Computed values

MnCrWO6 (P-1) by r²SCAN+U → distance to the next valence band of its spin 0.02 eV
PbCrSbO6 (P-31c) by r²SCAN+U → distance to the next valence band of its spin 0.00 eV
PbCd2CoF8 (P2/m) by r²SCAN+U → distance to the next valence band of its spin 0.35 eV
K2AgCuF6 (Fm-3m) by r2SCAN → distance to the next valence band of its spin 0.00 eV
C11H16Cl2CuN4 (P-1) by r²SCAN+rVV10 → distance to the next valence band of its spin 0.12 eV
Mg3CrTa3N8 (R-3m) by r2SCAN → distance to the next valence band of its spin 0.19 eV
CuCoF5 (C2/c) by r²SCAN+U → distance to the next valence band of its spin 0.30 eV
AlTi2V2S8 (Imm2) by r2SCAN → distance to the next valence band of its spin 0.24 eV